First-principles data

compound	symmetry	case	theory	remark	result
HfRhSn	P-62c, hexagonal	neutral interstitial O atom, relative to the pure elements, supercell of 36 atoms	DFT (r2SCAN)	doubtful	E_f -3.17 eV
Bi2In2STe5	Pm, monoclinic	-	SCAN+rVV10	doubtful: the gap is so narrow that the bands may be inverted	electron effective mass m* 0.23 m_e
S10Sn4Zr	-	Cl-on-S substitution (site 2 of 5) in a sheet, 1/20 substitution	TM	doubtful: it includes the strain energy of another functional's geometry	energy of substitution -0.58 eV
EuFSbZn	-	(100) surface slab, ~8 Å thick	DFT (PBEsol)	-	lattice parameter a 4.233 Å; unit-cell parameter b 9.077 Å; mean NN distance 2.504 Å; vertical height h between the lowest and highest atoms 6.873 Å